We ran HSEsol on CsRbZrCl6 (space group #216) (remark: doubtful: it includes the strain energy of another functional's geometry) and found that its ΔE_mix vs. Fm-3m Rb2ZrCl6 and Fm-3m Cs2ZrCl6 is 1.593 meV/atom.